Calculated properties

TaCo (Immm) | r²SCAN | aggregate shear-wave velocity V_S 2.484 km/s | Debye characteristic temperature from elastic data 343.4 K